DFT results

formula, symmetry, method, mean first-shell distance ⟨R⟩ for the S site [Å]
BiS3Sb, Cm, PBE+D3(BJ), 2.770